First-principles data

Task: estimate the HSE06 on r2SCAN geometries result for a Zn atom (with a share of the trapped electrons; neighbours O at 1.93, 2.00 and 2.00 Å; nearest metal In at 2.49 Å; 2.43 Å from the defect) at interstitial H (charge -1; as a hydroxyl; nearest metals Zn at 2.4 Å, In at 2.7 Å, In at 2.8 Å, Zn at 2.9 Å and In at 2.9 Å) in underdense amorphous InGaZnO4 of density 4.75 g/cm³ (remark: such values missed their lab check; a learned potential made the glass; metals trap two of the electrons, and in HSE06 such forms are almost never as stable as charge +1; includes a lasting rearrangement of the glass).
Answer: quadrupole coupling C_Q of ⁶⁷Zn -17.4 MHz and field-gradient asymmetry η 0.37

Q: What does r2SCAN give for a Zn atom (bonded to 4 O; 2.96 Å from the defect) at an O vacancy holding one H (charge +1; as H on metal; the missing O was bonded to 1 In and 2 Zn; nearest metals Zn at 1.9 Å, In at 2.1 Å, Zn at 2.4 Å, Zn at 3.0 Å and Zn at 3.0 Å) in amorphous InGaZnO_x (In/Ga/Zn molar ratio 1/3/6) (remark: such values missed their lab check; a learned potential made the glass)?
A: The quadrupole coupling C_Q of ⁶⁷Zn is -19.2 MHz and the field-gradient asymmetry η is 0.17.

Task: estimate the LAK on r2SCAN geometries result for a Zn atom (bonded to 4 O; 2.40 Å from the defect) at interstitial H (charge -1; as a hydroxyl; nearest metals Zn at 2.4 Å, Zn at 2.5 Å, In at 2.6 Å, In at 2.6 Å and In at 2.7 Å) in amorphous In-Ga-Zn oxide (In:Ga:Zn = 2:1:3) (remark: such values missed their lab check; a learned potential made the glass; metals trap two of the electrons, and in HSE06 such forms are almost never as stable as charge +1; includes a lasting rearrangement of the glass).
Answer: quadrupole coupling C_Q of ⁶⁷Zn 19.9 MHz

Task: estimate the r2SCAN result for a Zn atom (bonded to 5 O at 2.01 to 2.18 Å) in amorphous InGaZnO_x (In/Ga/Zn molar ratio 1/1/2) (defect-free, quenched sample 6) (remark: such values missed their lab check; a learned potential made the glass).
Answer: quadrupole coupling C_Q of ⁶⁷Zn -9.7 MHz and field-gradient asymmetry η 0.73

Q: What does r2SCAN give for a Zn atom (bonded to 4 O at 1.91 to 2.02 Å) in amorphous InGaZnO_x (In/Ga/Zn molar ratio 2/1/1) (defect-free, quenched sample 2) (remark: such values missed their lab check; a learned potential made the glass)?
A: The quadrupole coupling C_Q of ⁶⁷Zn is -19.0 MHz and the field-gradient asymmetry η is 0.69.

Q: What does r2SCAN give for a Zn atom (bonded to 4 O; 3.85 Å from the defect) at an O vacancy holding one H (charge +1; as H on metal; the missing O was bonded to 3 In and 1 Zn; nearest metals Zn at 1.7 Å, In at 2.2 Å, In at 2.5 Å, In at 2.6 Å and In at 3.4 Å) in amorphous InGaZnO_x (In/Ga/Zn molar ratio 3/1/2) (remark: such values missed their lab check; a learned potential made the glass; includes a lasting rearrangement of the glass)?
A: The quadrupole coupling C_Q of ⁶⁷Zn is -33.3 MHz and the field-gradient asymmetry η is 0.73.

Task: estimate the r2SCAN result for a Zn atom (bonded to 5 O at 2.01 to 2.15 Å) in a-InZnO (In:Zn = 1:5) (defect-free, quenched sample 2) (remark: such values missed their lab check; a learned potential made the glass).
Answer: quadrupole coupling C_Q of ⁶⁷Zn 16.2 MHz and field-gradient asymmetry η 0.84

Task: estimate the LAK on r2SCAN geometries result for a Zn atom (with a share of the trapped electrons; neighbours O at 1.95, 2.00 and 2.09 Å; nearest metal Zn at 2.50 Å; 1.59 Å from the defect) at an O vacancy (charge 0; the missing O was bonded to 1 In, 1 Ga and 2 Zn; nearest metals Zn at 1.6 Å, Ga at 1.8 Å, Zn at 1.8 Å, In at 2.9 Å and Zn at 3.4 Å) in amorphous In-Ga-Zn oxide (In:Ga:Zn = 2:1:2) (remark: such values missed their lab check; a learned potential made the glass).
Answer: quadrupole coupling C_Q of ⁶⁷Zn 15.3 MHz and field-gradient asymmetry η 0.50

Task: estimate the LAK on r2SCAN geometries result for a Zn atom (bonded to 4 O; 2.99 Å from the defect) at an O vacancy (charge +2; the missing O was bonded to 1 Ga and 2 Zn; nearest metals Zn at 2.4 Å, Ga at 2.5 Å, Zn at 2.7 Å, Zn at 3.0 Å and Zn at 3.4 Å) in amorphous InGaZnO_x (In/Ga/Zn molar ratio 5/1/3) (remark: such values missed their lab check; a learned potential made the glass; includes a lasting rearrangement of the glass).
Answer: quadrupole coupling C_Q of ⁶⁷Zn 24.1 MHz

Task: estimate the r2SCAN result for a Zn atom (bonded to 4 O; 2.48 Å from the defect) at interstitial H (charge -1; as a hydroxyl; nearest metals In at 2.4 Å, Zn at 2.5 Å, In at 2.5 Å, In at 2.8 Å and In at 2.9 Å) in amorphous InGaZnO_x (In/Ga/Zn molar ratio 4/1/1) (remark: such values missed their lab check; a learned potential made the glass; metals trap two of the electrons, and in HSE06 such forms are almost never as stable as charge +1; includes a lasting rearrangement of the glass).
Answer: quadrupole coupling C_Q of ⁶⁷Zn 32.1 MHz and field-gradient asymmetry η 0.78

Q: What does HSE06 on r2SCAN geometries give for a Zn atom (bonded to 4 O; 2.61 Å from the defect) at an O vacancy holding two H (charge +2; as one H on metal and a hydroxyl; the missing O was bonded to 3 Ga; nearest metals Ga at 1.8 Å, Ga at 2.4 Å, Ga at 2.8 Å, Ga at 2.9 Å and Ga at 3.1 Å) in amorphous InGaZnO_x (In/Ga/Zn molar ratio 1/4/1) (remark: such values missed their lab check; a learned potential made the glass; the sign means little, as η is near 1)?
A: The quadrupole coupling C_Q of ⁶⁷Zn is 16.7 MHz.

Task: estimate the HSE06 on r2SCAN geometries result for a Zn atom (bonded to 4 O; 3.95 Å from the defect) at an O vacancy holding one H (charge +1; as H on metal; the missing O was bonded to 3 Ga; nearest metals Ga at 1.8 Å, Ga at 2.0 Å, Ga at 2.3 Å, Ga at 3.3 Å and Zn at 3.4 Å) in amorphous Ga-Zn oxide (Ga:Zn = 2:1) (remark: such values missed their lab check; a learned potential made the glass).
Answer: quadrupole coupling C_Q of ⁶⁷Zn -29.1 MHz